Simulation summary

## BN in F-43m, No. 216, P interstitial defect, in the q = +1 charge state
DFT (PBEsol) results
nearest-neighbor P–B distance: 1.89 angstrom
P–B stretching force constant for the nearest B atom: 12.6 eV/Å²